Calculations on Cu4SrAsP2 [P4/mmm] with r2SCAN yield a DOS(EF) of 0.30 per eV per atom.
Calculations on GaNi9Y2 [Cmmm] with r2SCAN yield a DOS(EF) of 0.72 per eV per atom.
With r2SCAN, we obtain for FePrSi [P4/nmm] a DOS(EF) of 0.68 per eV per atom.
Calculations on ZnPt2Ti [I4/mmm] with r2SCAN yield a DOS(EF) of 0.15 per eV per atom.
With r2SCAN, we obtain for Mn7B3 [P6_3mc] a DOS(EF) of 0.52 per eV per atom.
Calculations on Ba6AsP2 [C2/m] with r2SCAN+rVV10 yield a DOS(EF) of 0.096 per eV per atom.
Calculations on CuPd5Ti6 [Immm] with r2SCAN yield a DOS(EF) of 0.80 per eV per atom.
With r2SCAN, we obtain for Au6ZrY2 [C2/m] a DOS(EF) of 0.38 per eV per atom.
Calculations on Mn4WNb [F-43m] with r2SCAN yield a DOS(EF) of 1.18 per eV per atom.
Calculations on NiFeScSi2 [I-4m2] with r2SCAN yield a DOS(EF) of 0.58 per eV per atom.
Calculations on CrNi6Au [P4/mmm] with r2SCAN yield a DOS(EF) of 0.92 per eV per atom.
Calculations on Cu3ErBa2O7 [Pmmm] with r2SCAN yield a DOS(EF) of 0.19 per eV per atom.